DFT results

* gaseous GaCl3(SMe2), name: trichloro(dimethyl sulfide)gallium: binary-encounter-Bethe (BEB) theory on Hartree-Fock orbitals with an ωB97M-V threshold (remark: not checked against measurements) electron-impact total ionization cross section (TICS) at 100 eV 19.6 Å², electron-impact total ionization cross section (TICS) at 200 eV 15.5 Å², electron-impact total ionization cross section (TICS) at 500 eV 9.14 Å², electron-impact total ionization cross section (TICS) at 1000 eV 5.59 Å²
* gaseous POBr3, name: tribromooxophosphorus: binary-encounter-Bethe (BEB) theory on Hartree-Fock orbitals with an ωB97M-V threshold (remark: not checked against measurements) electron-impact total ionization cross section (TICS) at 100 eV 13.8 Å², electron-impact total ionization cross section (TICS) at 200 eV 10.7 Å², electron-impact total ionization cross section (TICS) at 500 eV 6.20 Å², electron-impact total ionization cross section (TICS) at 1000 eV 3.73 Å²
* gaseous RuO2Br2, name: dibromodioxoruthenium: binary-encounter-Bethe (BEB) theory on Hartree-Fock orbitals with an ωB97M-V threshold (remark: not checked against measurements; its ionization threshold is unsure; Hartree-Fock's electronic state may differ from DFT's) electron-impact total ionization cross section (TICS) at 100 eV 13.1 Å², electron-impact total ionization cross section (TICS) at 200 eV 10.6 Å², electron-impact total ionization cross section (TICS) at 500 eV 6.38 Å², electron-impact total ionization cross section (TICS) at 1000 eV 3.91 Å²
* gaseous IrO2Br, name: bromodioxoiridium: binary-encounter-Bethe (BEB) theory on Hartree-Fock orbitals with an ωB97M-V threshold (remark: not checked against measurements; Hartree-Fock's electronic state may differ from DFT's) electron-impact total ionization cross section (TICS) at 100 eV 10.0 Å², electron-impact total ionization cross section (TICS) at 200 eV 8.34 Å², electron-impact total ionization cross section (TICS) at 500 eV 5.11 Å², electron-impact total ionization cross section (TICS) at 1000 eV 3.16 Å²
* gaseous MnOCl2, name: dichlorooxomanganese: binary-encounter-Bethe (BEB) theory on Hartree-Fock orbitals with an ωB97M-V threshold (remark: not checked against measurements; its ionization threshold is unsure; Hartree-Fock's electronic state may differ from DFT's) electron-impact total ionization cross section (TICS) at 100 eV 9.55 Å², electron-impact total ionization cross section (TICS) at 200 eV 7.86 Å², electron-impact total ionization cross section (TICS) at 500 eV 4.81 Å², electron-impact total ionization cross section (TICS) at 1000 eV 2.97 Å²
* gaseous GaCl3(CO), name: carbonyltrichlorogallium: binary-encounter-Bethe (BEB) theory on Hartree-Fock orbitals with an ωB97M-V threshold (remark: not checked against measurements) electron-impact total ionization cross section (TICS) at 100 eV 13.5 Å², electron-impact total ionization cross section (TICS) at 200 eV 10.9 Å², electron-impact total ionization cross section (TICS) at 500 eV 6.61 Å², electron-impact total ionization cross section (TICS) at 1000 eV 4.09 Å²
* gaseous PtCl4, name: platinum tetrachloride: binary-encounter-Bethe (BEB) theory on Hartree-Fock orbitals with an ωB97M-V threshold (remark: not checked against measurements; Hartree-Fock's electronic state may differ from DFT's) electron-impact total ionization cross section (TICS) at 100 eV 15.9 Å², electron-impact total ionization cross section (TICS) at 200 eV 12.7 Å², electron-impact total ionization cross section (TICS) at 500 eV 7.46 Å², electron-impact total ionization cross section (TICS) at 1000 eV 4.53 Å²
* gaseous AlMe2(CF3), name: dimethyl(trifluoromethyl)aluminium: binary-encounter-Bethe (BEB) theory on Hartree-Fock orbitals with an ωB97M-V threshold (remark: not checked against measurements) electron-impact total ionization cross section (TICS) at 100 eV 12.3 Å², electron-impact total ionization cross section (TICS) at 200 eV 10.4 Å², electron-impact total ionization cross section (TICS) at 500 eV 6.43 Å², electron-impact total ionization cross section (TICS) at 1000 eV 3.99 Å²
* gaseous BH2(OSiMe3), name: (trimethylsiloxy)borane: binary-encounter-Bethe (BEB) theory on Hartree-Fock orbitals with an ωB97M-V threshold (remark: not checked against measurements) electron-impact total ionization cross section (TICS) at 100 eV 14.8 Å², electron-impact total ionization cross section (TICS) at 200 eV 11.7 Å², electron-impact total ionization cross section (TICS) at 500 eV 6.87 Å², electron-impact total ionization cross section (TICS) at 1000 eV 4.16 Å²
* gaseous HfOI2, name: diiodooxohafnium: binary-encounter-Bethe (BEB) theory on Hartree-Fock orbitals with an ωB97M-V threshold (remark: not checked against measurements; Hartree-Fock's electronic state may differ from DFT's) electron-impact total ionization cross section (TICS) at 100 eV 13.9 Å², electron-impact total ionization cross section (TICS) at 200 eV 10.6 Å², electron-impact total ionization cross section (TICS) at 500 eV 6.02 Å², electron-impact total ionization cross section (TICS) at 1000 eV 3.61 Å²
* gaseous Sb(CF3)Cl2, name: dichloro(trifluoromethyl)antimony: binary-encounter-Bethe (BEB) theory on Hartree-Fock orbitals with an ωB97M-V threshold (remark: not checked against measurements) electron-impact total ionization cross section (TICS) at 100 eV 13.2 Å², electron-impact total ionization cross section (TICS) at 200 eV 10.9 Å², electron-impact total ionization cross section (TICS) at 500 eV 6.69 Å², electron-impact total ionization cross section (TICS) at 1000 eV 4.13 Å²
* gaseous SF3, name: sulfur trifluoride: binary-encounter-Bethe (BEB) theory on Hartree-Fock orbitals with an ωB97M-V threshold (remark: not checked against measurements) electron-impact total ionization cross section (TICS) at 100 eV 5.47 Å², electron-impact total ionization cross section (TICS) at 200 eV 5.05 Å², electron-impact total ionization cross section (TICS) at 500 eV 3.34 Å², electron-impact total ionization cross section (TICS) at 1000 eV 2.13 Å²
* gaseous SnCl3(NCO), name: trichloro(isocyanato)tin: binary-encounter-Bethe (BEB) theory on Hartree-Fock orbitals with an ωB97M-V threshold (remark: not checked against measurements) electron-impact total ionization cross section (TICS) at 100 eV 14.9 Å², electron-impact total ionization cross section (TICS) at 200 eV 11.9 Å², electron-impact total ionization cross section (TICS) at 500 eV 7.02 Å², electron-impact total ionization cross section (TICS) at 1000 eV 4.26 Å²
* gaseous Sn(CH2SiMe3)Cl3, name: trichloro(trimethylsilylmethyl)tin: binary-encounter-Bethe (BEB) theory on Hartree-Fock orbitals with an ωB97M-V threshold (remark: not checked against measurements) electron-impact total ionization cross section (TICS) at 100 eV 25.0 Å², electron-impact total ionization cross section (TICS) at 200 eV 19.3 Å², electron-impact total ionization cross section (TICS) at 500 eV 11.1 Å², electron-impact total ionization cross section (TICS) at 1000 eV 6.66 Å²
* gaseous BMe(OH)2, name: dihydroxy(methyl)borane: binary-encounter-Bethe (BEB) theory on Hartree-Fock orbitals with an ωB97M-V threshold (remark: not checked against measurements) electron-impact total ionization cross section (TICS) at 100 eV 7.74 Å², electron-impact total ionization cross section (TICS) at 200 eV 6.49 Å², electron-impact total ionization cross section (TICS) at 500 eV 3.97 Å², electron-impact total ionization cross section (TICS) at 1000 eV 2.45 Å²
* gaseous GaEtCl2, name: dichloro(ethyl)gallium: binary-encounter-Bethe (BEB) theory on Hartree-Fock orbitals with an ωB97M-V threshold (remark: not checked against measurements) electron-impact total ionization cross section (TICS) at 100 eV 13.7 Å², electron-impact total ionization cross section (TICS) at 200 eV 10.9 Å², electron-impact total ionization cross section (TICS) at 500 eV 6.51 Å², electron-impact total ionization cross section (TICS) at 1000 eV 4.01 Å²